Computed values

Calculations on KLaZrTiO6 (I-4) with GGA-PBEsol (remark: doubtful: the cell and its end members may not have kept one structure) yield a mixing enthalpy with respect to I-42m KLaZr2O6 and I-42m KLaTi2O6 of 9.932 meV atom⁻¹.